Computed values

| compound | space group | functional | result |
|---|---|---|---|
| hexagonal Zr3NiPtAuAl3 | P-6 | r2SCAN | absolute value of the nuclear quadrupole coupling constant of nickel 9.80 MHz; highest nuclear quadrupole resonance frequency of nickel 4.90 MHz; principal EFG component V_zz at the Al site 0.98 ×10²¹ V/m²; η of the EFG at Al 0.21; absolute value of the nuclear quadrupole coupling constant of aluminum 3.48 MHz; highest nuclear quadrupole resonance frequency of aluminum 1.03 MHz |
| rhombohedral LiBiSeS | R3m | r2SCAN | absolute value of the nuclear quadrupole coupling constant of bismuth 34.4 MHz; highest nuclear quadrupole resonance frequency of bismuth 5.73 MHz; principal EFG component V_zz at the Se site 3.45 ×10²¹ V/m²; η of the EFG at Se 0.00; principal EFG component V_zz at the S site 0.043 ×10²¹ V/m²; η of the EFG at S 0.00 |
| hexagonal LaPtAl | P-62m | r2SCAN | absolute value of the nuclear quadrupole coupling constant of aluminum 5.71 MHz; highest nuclear quadrupole resonance frequency of aluminum 1.59 MHz |
| tetragonal Ni7GaGe2 | I4/mmm | r2SCAN | absolute value of the nuclear quadrupole coupling constant of germanium 0.512 MHz; highest nuclear quadrupole resonance frequency of germanium 0.085 MHz |
| monoclinic ScAu8Al2 | C2/m | r2SCAN | absolute value of the nuclear quadrupole coupling constant of aluminum 3.69 MHz; highest nuclear quadrupole resonance frequency of aluminum 1.10 MHz |
| monoclinic Na2Cu2PuS4 | C2/m | r2SCAN | absolute value of the nuclear quadrupole coupling constant of copper 4.54 MHz; highest nuclear quadrupole resonance frequency of copper 2.49 MHz |
| hexagonal Hf3Co2RhGa3 | P-62m | r2SCAN | absolute value of the nuclear quadrupole coupling constant of cobalt 83.9 MHz; highest nuclear quadrupole resonance frequency of cobalt 18.0 MHz; principal EFG component V_zz at the Rh site 10.9 ×10²¹ V/m²; η of the EFG at Rh 0.00; principal EFG component V_zz at the Ga site 4.94 ×10²¹ V/m²; η of the EFG at Ga 0.25 |
| triclinic Ge2MoF8 | P-1 | r2SCAN+U+rVV10 | absolute value of the nuclear quadrupole coupling constant of molybdenum 5.56 MHz; highest nuclear quadrupole resonance frequency of molybdenum 1.60 MHz |